PBE predicts that a (100) film of TaZrN (about 8 Å thick, with Nb for the outermost Zr) has a work function of 4.11 eV. PBE predicts that a sheet of tantalum diselenide has a work function of 4.70 eV. PBE gives the (100) surface of Pt2Ni3 (space group C2/m) (3.7 Å film) a work function of 5.26 eV. PBEsol gives the (11-20) face of Co2AsI (space group P-6m2) (7.2 Å film) a work function of 4.48 eV. LDA gives the (111) surface of L12 MnNi3 (space group Pm-3m) (8.1 Å film) a work function of 4.92 eV. r²SCAN predicts that the (100) face of CoNi2Si6 (space group Immm) (5.7 Å film) has a work function of 5.00 eV. PBE predicts that the (100) face of ordered TiGe0.5Si1.5 (space group C2) (8.5 Å film) has a work function of 4.20 eV. PBEsol gives the (110) surface of Na2HgSn (space group F-43m) (7.6 Å film) a work function of 2.53 eV. PBEsol gives the (11-20) face of anti-CdI2-type CTa2 (4.6 Å film) a work function of 3.73 eV. r²SCAN gives the (100) face of LaAgSb2 (space group P4/nmm) (6.6 Å film) a work function of 4.16 eV. PBEsol gives the (001) surface of Ti3O5 (space group Cmcm) (14.9 Å film) a work function of 3.19 eV. LDA gives the (010) surface of NbMnP (space group Pnma) (7.1 Å film) a work function of 4.24 eV. PBEsol predicts that the (111) face of L12 Au3Ag (4.7 Å film) (remark: doubtful) has a work function of 5.29 eV. rVV10 predicts that the (110) face of zincblende TlBi (19.4 Å film) has a work function of 4.35 eV. PBE gives the (101) face of ditantalum silicide (space group I4/mcm) (7.9 Å film) a work function of 4.04 eV. PBEsol predicts that the (100) face of CoNiB2 (space group Pmn21) (5.9 Å film) has a work function of 5.34 eV.